When a Vac_In⁰ center in InGaP₂ in P3m1 (36-atom supercell, referenced to the pure elements) is calculated with PBEsol+D3(BJ) (remark: doubtful: it includes the strain energy of another functional's geometry), the formation energy E_f is 4.07 eV.

We ran DFT-PBEsol on a Hᵢ⁰ center in Si₃CO₈ in C2 (24-atom supercell, referenced to the pure elements) and found that its formation energy E_f is 1.50 eV.

When a Ti_Ge⁰ center in GeTiO₄ in F-43m (24-atom supercell, referenced to the pure elements) is calculated with DFT-PBEsol, the formation energy E_f is -4.19 eV.

When a neutral Cr vacancy in MnCr2O4 in F-43m (28-atom cell, from the pure elements) is calculated with DFT-r2SCAN, the formation energy E_f is 5.60 eV.

We ran DFT-PBE on a Liᵢ⁰ center in Zr₃TiO₈ in I-42m (24-atom supercell, referenced to the pure elements) and found that its formation energy E_f is 0.70 eV.

When a neutral Al-on-Y antisite (site 2 of 2) in Y2ScAlN4 in P2/m (32-atom cell, from the pure elements) is calculated with revPBE (remark: doubtful: it includes the strain energy of another functional's geometry), the formation energy E_f is 1.19 eV.

We ran rev-vdW-DF2 on a Vac_Se⁰ center (next to 3 Hf) in HfTiSe₂Te₂ in P3m1 (24-atom supercell, referenced to the pure elements) (remark: doubtful: it includes the strain energy of another functional's geometry) and found that its formation energy E_f is 4.01 eV.

We ran PET-OMat-S (machine-learned potential) on a Mn_P⁰ center in manganese monophosphide in Pnma (32-atom cell, P-rich growth conditions) and found that its formation energy E_f is 3.84 eV.

We ran DFT-r2SCAN on a P_As⁰ center in In₄N₂PAs in I-42m (32-atom supercell, referenced to the pure elements) and found that its formation energy E_f is -0.17 eV.

We ran DFT-r2SCAN on a Vac_Si⁰ center (site 1 of 3) in NbSi₃C₄ in P3m1 (32-atom supercell, referenced to the pure elements) and found that its formation energy E_f is 6.74 eV.

We ran DFT-PBEsol on a neutral Mg-on-Ag antisite in Mg4Ag3Au in Im-3m (64-atom cell, from the pure elements) and found that its formation energy E_f is 0.51 eV.

When a Znᵢ⁰ center in Mg₂CdZnO₄ in P3m1 (32-atom supercell, referenced to the pure elements) is calculated with SevenNet-l3i5 (machine-learned potential), the formation energy E_f is 1.91 eV.